Simulation summary

crystal	space group	functional	formation energy referenced to the Pm phases of Tl₂Ga₂S₃Te and Tl₂Ga₂S₃Se [meV/atom]
Tl₄Ga₄S₆TeSe	Cm	GGA-PBEsol	2.364